[derived from a calculation of effective masses (r²SCAN on HSE06+D3's structure, without spin-orbit coupling)] Hg₃ZrSe₂Cl₆ (space group P2₁/c): r2SCAN-calculated average conduction-band effective mass parallel to the layers = 0.99 m_e